Simulation summary

We ran r2SCAN ΔSCF on r2SCAN+rVV10 geometries on a surface O atom (bonded to Si, and to Sb of the adsorbate; 0.4 Å below the adsorbate-free surface's top heavy atom) beside the adsorbed product of the step O-Sb(NMe2)2* + H2S → O-Sb(NMe2)(SH)* + HNMe2 (earlier: Sb(NMe2)3 binds at O-H and loses NMe2 as HNMe2) on silanol-terminated SiO2 (α-cristobalite, (101) face) with 4.9 single ≡Si–OH sites per nm² (coverage 0.61 per nm²) (remark: its lab check passed, but had no case like this; the product may have lower forms; less sure, as electrons probably drifted into a level that the hole pulls down) and found that its EB(O 1s) (adsorbate-free surface E_vac = 0, calibrated to one experimental line) is 536.83 eV, its binding energy offset of the oxygen 1s photoemission peak from the substrate's own peak is -1.14 eV and its screening component of the substrate-referenced oxygen 1s binding-energy shift is -0.80 eV.
We ran PBEsol ΔSCF on r2SCAN+rVV10 geometries on a surface O atom (bonded to 3 Hf; 3.3 Å below the adsorbate-free surface's top heavy atom; one of 3 alike) beside intact adsorbed ZrCp(NMe2)3 on fluorinated monoclinic HfO2(-111) surface (18.3 F/nm²) (coverage 0.76 per nm²) (remark: its lab check passed, but had no case like this; the surface is metastable, as it has a lower form; partly dissociated, with a bond stretched by over 18%; a bond of the surface opens) and found that its EB(O 1s) (adsorbate-free surface E_vac = 0, calibrated to one experimental line) is 537.49 eV and its binding energy offset of the oxygen 1s photoemission peak from the substrate's own peak is -0.35 eV.